formula & symmetry & system & experimental value & method & remark & result \\
\hline
Y3ZnN & P4/mmm & - & - & DFT-PBEsol & - & C33 123.5 GPa; C44 61.18 GPa; Poisson's ratio from the Hill-averaged bulk and shear moduli 0.271; isotropic aggregate VP 5.012 km s⁻¹; polycrystalline transverse sound velocity 2.809 km s⁻¹; ΘD (elastic) 341.9 K \\
BiFO & R-3m, No. 166 & - & - & DFT (r2SCAN) & - & C33 101.2 GPa; C44 31.53 GPa; Poisson's ratio from the Hill-averaged bulk and shear moduli 0.303; isotropic aggregate VP 3.823 km s⁻¹; polycrystalline transverse sound velocity 2.034 km s⁻¹; ΘD (elastic) 271.5 K \\
C3NbTa3W2 & P3m1, No. 156 & P3m1 ordering, 12% unlike pairs & - & DFT-PBEsol & - & C33 530.2 GPa; C44 140.4 GPa; E − E(P3m1 order, 0% unlike pairs) -8.896 meV per atom; Poisson's ratio from the Hill-averaged bulk and shear moduli 0.268; isotropic aggregate VP 5.813 km s⁻¹; polycrystalline transverse sound velocity 3.273 km s⁻¹ \\
HfPd9Sn2 & P4/mmm, No. 123 & - & - & DFT-PBEsol & - & C33 262.4 GPa; C44 92.07 GPa; Poisson's ratio from the Hill-averaged bulk and shear moduli 0.317; isotropic aggregate VP 4.873 km s⁻¹; polycrystalline transverse sound velocity 2.521 km s⁻¹; ΘD (elastic) 336.1 K \\
CdMg5Te6 & P3m1, No. 156 & - & - & hybrid DFT (HSE06) & - & C33 62.83 GPa; C44 12.10 GPa; Poisson's ratio from the Hill-averaged bulk and shear moduli 0.337; isotropic aggregate VP 3.716 km s⁻¹; polycrystalline transverse sound velocity 1.845 km s⁻¹; ΘD (elastic) 190.3 K \\
Ni4W & I4/m, No. 87 & - & - & DFT (r2SCAN) & - & C33 346.2 GPa; C44 157.4 GPa; Poisson's ratio from the Hill-averaged bulk and shear moduli 0.322; isotropic aggregate VP 5.739 km s⁻¹; polycrystalline transverse sound velocity 2.941 km s⁻¹; ΘD (elastic) 436.3 K \\
YAlB2O6 & R-3 & - & - & DFT-PBEsol & - & C33 218.6 GPa; C44 72.05 GPa; Poisson's ratio from the Hill-averaged bulk and shear moduli 0.297; isotropic aggregate VP 8.489 km s⁻¹; polycrystalline transverse sound velocity 4.561 km s⁻¹; ΘD (elastic) 710.9 K \\
Nb3ZrBi2P2 & P3m1 & - & - & DFT (r2SCAN) & - & C33 176.1 GPa; C44 95.36 GPa; Poisson's ratio from the Hill-averaged bulk and shear moduli 0.304; isotropic aggregate VP 4.831 km s⁻¹; polycrystalline transverse sound velocity 2.566 km s⁻¹; ΘD (elastic) 313.2 K \\
GaMoTi4 & P4/mcc, No. 124 & - & - & hybrid DFT (HSE06) & - & C33 244.0 GPa; C44 52.17 GPa; Poisson's ratio from the Hill-averaged bulk and shear moduli 0.364; isotropic aggregate VP 5.699 km s⁻¹; polycrystalline transverse sound velocity 2.631 km s⁻¹; ΘD (elastic) 344.6 K \\
Ba4Ga & I4/m, No. 87 & - & - & DFT-PBEsol & - & C33 33.38 GPa; C44 10.70 GPa; Poisson's ratio from the Hill-averaged bulk and shear moduli 0.232; isotropic aggregate VP 2.293 km s⁻¹; polycrystalline transverse sound velocity 1.354 km s⁻¹; ΘD (elastic) 124.3 K \\
PbSnTe2 & P4/mmm, No. 123 & - & Pb0.50Sn0.50Te (alloy, NaCl structure, Fm-3m): Debye temperature 181.7 K (from elastic constants, from room-temperature elastic constants) & GAM & - & C33 75.93 GPa; C44 14.96 GPa; Poisson's ratio from the Hill-averaged bulk and shear moduli 0.220; isotropic aggregate VP 3.009 km s⁻¹; polycrystalline transverse sound velocity 1.802 km s⁻¹; ΘD (elastic) 177.2 K \\
Cr3NiN & P-4m2 & - & - & DFT-PBEsol & - & C33 499.0 GPa; C44 65.59 GPa; max. Γ phonon freq. (computed cell) 779.7 1/cm; Poisson's ratio from the Hill-averaged bulk and shear moduli 0.327; isotropic aggregate VP 7.652 km s⁻¹; polycrystalline transverse sound velocity 3.877 km s⁻¹ \\
FrKNaSb & P-3m1, No. 164 & constrained to the FrRbNaSb lattice & - & DFT-PBEsol & - & C33 6.34 GPa; C44 7.23 GPa; Poisson's ratio from the Hill-averaged bulk and shear moduli 0.207; isotropic aggregate VP 2.051 km s⁻¹; polycrystalline transverse sound velocity 1.247 km s⁻¹; ΘD (elastic) 116.8 K \\
MoPt2Al4 & R-3m & on the lattice of CrPt2Al4 & - & DFT (r2SCAN) & - & C33 296.4 GPa; C44 73.40 GPa; Poisson's ratio from the Hill-averaged bulk and shear moduli 0.314; isotropic aggregate VP 5.607 km s⁻¹; polycrystalline transverse sound velocity 2.920 km s⁻¹; ΘD (elastic) 391.8 K \\
Co4Ga3Mo & P4/mmm, No. 123 & - & - & DFT-PBEsol & - & C33 244.4 GPa; C44 146.0 GPa; Poisson's ratio from the Hill-averaged bulk and shear moduli 0.320; isotropic aggregate VP 5.967 km s⁻¹; polycrystalline transverse sound velocity 3.071 km s⁻¹; ΘD (elastic) 451.0 K \\
Mo2Ru5 & R-3m, No. 166 & - & - & DFT-PBEsol & - & C33 590.0 GPa; C44 135.9 GPa; Poisson's ratio from the Hill-averaged bulk and shear moduli 0.289; isotropic aggregate VP 6.628 km s⁻¹; polycrystalline transverse sound velocity 3.611 km s⁻¹; ΘD (elastic) 498.2 K \\
CSe2 & P42/mnm, No. 136 & - & - & optB86b-vdW & - & C33 8.53 GPa; C44 3.14 GPa; Poisson's ratio from the Hill-averaged bulk and shear moduli 0.350 \\
SbY2 & P4/nmm, No. 129 & - & - & hybrid DFT (HSE06) & - & C33 157.6 GPa; C44 36.93 GPa; Poisson's ratio from the Hill-averaged bulk and shear moduli 0.242; isotropic aggregate VP 4.488 km s⁻¹; polycrystalline transverse sound velocity 2.617 km s⁻¹; ΘD (elastic) 284.1 K \\
W8Re & I4/mmm & on the lattice of Nb8Re & - & DFT (r2SCAN) & - & C33 395.2 GPa; C44 113.1 GPa; Poisson's ratio from the Hill-averaged bulk and shear moduli 0.250; isotropic aggregate VP 4.578 km s⁻¹; polycrystalline transverse sound velocity 2.644 km s⁻¹; ΘD (elastic) 336.3 K \\
COTe & R3m & - & - & rVV10 & - & C33 43.46 GPa; C44 3.54 GPa; Poisson's ratio from the Hill-averaged bulk and shear moduli 0.265 \\
NaS2Sc & P63/mmc, No. 194 & - & - & DFT-PBEsol & - & C33 95.66 GPa; C44 21.24 GPa; Poisson's ratio from the Hill-averaged bulk and shear moduli 0.263; isotropic aggregate VP 5.946 km s⁻¹; polycrystalline transverse sound velocity 3.370 km s⁻¹; ΘD (elastic) 412.0 K \\
LaO6Pb2Ta & R-3, No. 148 & - & - & hybrid DFT (HSE06) & - & C33 144.5 GPa; C44 51.90 GPa; Poisson's ratio from the Hill-averaged bulk and shear moduli 0.316; isotropic aggregate VP 4.099 km s⁻¹; polycrystalline transverse sound velocity 2.126 km s⁻¹; ΘD (elastic) 283.8 K \\
N6SiW5 & P3m1, No. 156 & - & - & DFT-PBEsol & - & C33 621.2 GPa; C44 66.43 GPa; Poisson's ratio from the Hill-averaged bulk and shear moduli 0.379; isotropic aggregate VP 5.734 km s⁻¹; polycrystalline transverse sound velocity 2.535 km s⁻¹; ΘD (elastic) 381.4 K \\
Mg4Au3Pb & R-3m & - & - & DFT (r2SCAN) & - & C33 77.26 GPa; C44 19.99 GPa; Poisson's ratio from the Hill-averaged bulk and shear moduli 0.361; isotropic aggregate VP 3.183 km s⁻¹; polycrystalline transverse sound velocity 1.482 km s⁻¹; ΘD (elastic) 185.7 K \\
CuGa5Ru4 & P4/mmm, No. 123 & - & - & DFT (r2SCAN) & - & C33 306.1 GPa; C44 95.02 GPa; Poisson's ratio from the Hill-averaged bulk and shear moduli 0.310; isotropic aggregate VP 5.584 km s⁻¹; polycrystalline transverse sound velocity 2.932 km s⁻¹; ΘD (elastic) 410.6 K \\
CdCr2TiO6 & R3 & - & - & DFT (r2SCAN) & - & C33 268.9 GPa; C44 89.36 GPa; maximum local spin moment 2.599 Bohr magnetons; Poisson's ratio from the Hill-averaged bulk and shear moduli 0.314; isotropic aggregate VP 7.511 km s⁻¹; polycrystalline transverse sound velocity 3.915 km s⁻¹ \\
Cr4Zn2CO & P-3m1 & - & - & DFT-PBEsol & not the ground state; doubtful & C33 356.3 GPa; C44 125.9 GPa; Poisson's ratio from the Hill-averaged bulk and shear moduli 0.258; isotropic aggregate VP 6.954 km s⁻¹; polycrystalline transverse sound velocity 3.973 km s⁻¹; ΘD (elastic) 600.5 K \\
Al5Cu4Ru & P4/mmm, No. 123 & - & - & DFT (r2SCAN) & - & C33 227.7 GPa; C44 111.2 GPa; Poisson's ratio from the Hill-averaged bulk and shear moduli 0.288; isotropic aggregate VP 6.281 km s⁻¹; polycrystalline transverse sound velocity 3.427 km s⁻¹; ΘD (elastic) 483.6 K \\
Al2AsB2P3 & P3m1, No. 156 & - & - & hybrid DFT (HSE06) & - & C33 309.4 GPa; C44 48.65 GPa; Poisson's ratio from the Hill-averaged bulk and shear moduli 0.235; theoretical Vickers hardness (Hv, empirical model) 10.52 GPa; isotropic aggregate VP 8.062 km s⁻¹; polycrystalline transverse sound velocity 4.746 km s⁻¹ \\
B4CrMnNb4 & P4/m, No. 83 & - & - & hybrid DFT (HSE06) & - & C33 540.4 GPa; C44 249.9 GPa; Poisson's ratio from the Hill-averaged bulk and shear moduli 0.192; isotropic aggregate VP 8.627 km s⁻¹; polycrystalline transverse sound velocity 5.327 km s⁻¹; ΘD (elastic) 782.5 K \\
GeHf3O8 & I-42m, No. 121 & - & - & HISS+SOC & - & C33 385.0 GPa; C44 17.51 GPa; Poisson's ratio from the Hill-averaged bulk and shear moduli 0.394 \\
Y5Sn3N8 & R-3m & - & - & DFT-PBEsol & - & C33 258.6 GPa; C44 66.45 GPa; Poisson's ratio from the Hill-averaged bulk and shear moduli 0.280; isotropic aggregate VP 5.993 km s⁻¹; polycrystalline transverse sound velocity 3.312 km s⁻¹; ΘD (elastic) 452.6 K \\